Q: What does r2SCAN+rVV10 give for the (112) surface of BeGeAs2 in I-42d (remark: may be polar)?
A: The surface energy is 1.21 J m⁻².

Q: What does hybrid DFT (HSE06) give for K2LiVO4 in Cmc2_1?
A: The calculated smallest direct band-gap energy E_g,dir is 5.62 eV.

Task: estimate the DFT (r2SCAN) result for layered perovskite Sr2MoO4 in I4/mmm.
Answer: enthalpy of formation -2.75 eV per atom

Q: What does hybrid DFT (HSE06) give for MgIn2SiAs4 in I-4?
A: The magnetic moment per atom is 0.00 μB per atom.

Task: estimate the HSE06 with spin-orbit coupling where it matters result for defect chalcopyrite ZnIn2Te4 (carriers: both).
Answer: conduction-band effective mass 0.15 m0

Q: What does DFT (r2SCAN) give for Sr3LaCu2Al2O10 in P2_1?
A: The shear modulus G is 57 GPa and the modulus of elasticity in tension is 149 GPa.

Q: What does r2SCAN+rVV10 give for KSn3OsF3 in Pm-3m?
A: The magnetic moment per atom is 0.00 μB per atom.

Q: What does r2SCAN+rVV10 give for the AcI2(001) surface in I4/mmm?
A: The work function is 3.57 eV.

Task: estimate the DFT (r2SCAN) result for W5Cu2Al13 in I4/m.
Answer: mean atomic volume 14.4 Å^3/atom

Q: What does hybrid DFT (HSE06) give for SnGeO4 in Cmmm?
A: The magnetic moment per atom is 0.00 μB per atom.

Q: What does G₀W₀@r2SCAN (with r2SCAN's spin-orbit coupling added) give for GaAl4Sb5 in Imm2?
A: The calculated direct bandgap E_g,dir (G0W0 with SOC) is 1.80 eV and the calculated G₀W₀+SOC gap difference E_g(direct) − E_g(fundamental) is 0.23 eV.

Q: What does DFT (r2SCAN) give for Ruddlesden–Popper Ba3Zr2O7?
A: The ρ is 6.08 g/cm^3, the decomposition energy (negative if stable) is -1 meV per atom and the atomization energy per atom is 6.59 eV per atom.

Task: estimate the optB86b-vdW result for Ti2CH2 in P-3m1.
Answer: enthalpy of formation -0.81 eV per atom

Q: What does r2SCAN+rVV10 give for the (11-21) surface of Cd3InAsS3 in P3m1?
A: The surface energy is 0.67 J m⁻².

Task: estimate the DFT (r2SCAN) result for VSiO4 in Cmcm.
Answer: enthalpy of formation -2.71 eV per atom

Task: estimate the the Bethe-Salpeter equation for an X-ray absorption spectrum (on r2SCAN's bands) result for (NO)(BF4) in Pnma.
Answer: X-ray absorption cross section at the first maximum of the nitrogen K edge from the Bethe–Salpeter equation 16.88 Mb

Q: What does DFT (r2SCAN) give for the CsHgGaTe3(001) surface in C2/c?
A: The surface energy is 0.15 J m⁻².

Task: estimate the DFT (r2SCAN) result for BeTi2O5 in Cmcm.
Answer: mean atomic volume 10.3 Å^3/atom

Q: What does DFT (r2SCAN) give for Si17C18 in Cm (remark: without LO-TO splitting)?
A: The ω_max(Γ) is 968 cm-1.

Task: estimate the DFT (r2SCAN) result for LaNi12 in I4/mmm.
Answer: highest magnetic moment on any atom 0.75 μ_B, magnetisation μ_0M 0.52 T, magnitude of the spin polarization at the Fermi level 70 % and energy advantage of parallel spin alignment over the best alternative arrangement 39 meV per magnetic atom

Q: What does DFT (r2SCAN) give for the CaLaAgSeS2(011) surface in Imm2?
A: The surface energy is 0.44 J m⁻².

Q: What does r2SCAN+U+rVV10 give for Mg2TiCl6 in P-31m (temperature: 300, grain: 20) (remark: without scattering by spins)?
A: The largest eigenvalue of κ_lat (r2SCAN+U, phonon BTE, T = 300 K) is 8.41 W m⁻¹ K⁻¹, the r2SCAN+U BTE mean phonon thermal conductivity at room temperature neglecting phonon-isotope scattering is 6.18 W m⁻¹ K⁻¹, the lattice thermal conductivity along the a axis at room temperature from the Boltzmann transport equation with r2SCAN+U is 8.41 W m⁻¹ K⁻¹, the lattice thermal conductivity along the b axis at room temperature (BTE, r2SCAN+U) is 8.41 W m⁻¹ K⁻¹ and the κ_L along c at room temperature (r2SCAN+U, phonon BTE) is 1.37 W m⁻¹ K⁻¹.

Q: What does DFT (r2SCAN) give for the BaTeF(201) surface in P4/nmm?
A: The ionization energy is 3.58 eV.

Task: estimate the DFT (r2SCAN) result for the (100) surface of MnFeN2 in P-4m2.
Answer: work function 4.60 eV

Task: estimate the r2SCAN+rVV10 result for Ca2SnO4 in Pbam.
Answer: enthalpy of formation -2.81 eV per atom

Q: What does DFT-PBEsol give for rocksalt YO?
A: The ρ is 6.47 g/cm^3, the decomposition energy (negative if stable) is 103 meV per atom and the electronic DOS g(E_F) is 0.39 per eV per atom.

Q: What does rev-vdW-DF2 give for AlSbTe in Pnma?
A: The mean atomic volume is 30.8 Å^3/atom.

Task: estimate the DFT (r2SCAN) result for Hf3CuBe2Ge3 in P-62m.
Answer: 300 K resistivity of 8-nm-wide square nanowires calculated with the r²SCAN functional 35.9 μΩ cm

Task: estimate the rev-vdW-DF2 result for TlMoS2 in P63/mmc.
Answer: mean atomic volume 20.5 Å^3/atom

Task: estimate the DFT-PBEsol result for half-Heusler ZrNiGe in F-43m (temperature: 300).
Answer: maximum directional κ_lat at room temperature from the phonon BTE with PBEsol force constants 20.93 W m⁻¹ K⁻¹, average κ_L at room temperature without isotope scattering (PBEsol, phonon BTE) 24.27 W m⁻¹ K⁻¹, 4ph share of the total scattering rate of heat-carrying phonons in a PBEsol phonon BTE calculation at room temperature 5.1 %, phonon mean free path at 50% cumulative lattice thermal conductivity at room temperature (BTE, PBEsol) 46.6 nm, a-axis lattice thermal conductivity at room temperature (BTE, PBEsol) 20.93 W m⁻¹ K⁻¹ and κ_ph,b (300 K, PBEsol BTE) 20.93 W m⁻¹ K⁻¹

Q: What does DFT (r2SCAN) give for La3Cu3Bi2Sb2 in I2_13?
A: The mean atomic volume is 24.9 Å^3/atom.

Q: What does hybrid DFT (HSE06) give for Co4Sn3Sb6S3 in R-3?
A: The calculated band-gap energy is 0.73 eV.